Crystal	Symmetry	Functional	Bulk modulus [GPa]
orthorhombic WTaSe₄	Pmma, no. 51	rVV10	49
tetragonal CdZnLi₂As₂	P4̄m2, no. 115	r²SCAN	56
SnGe5Si2	I-4	GFN1-xTB (tight binding)	74
Pd4BiAs3	Imm2	PET-MAD-S 1.6 (machine-learned potential)	110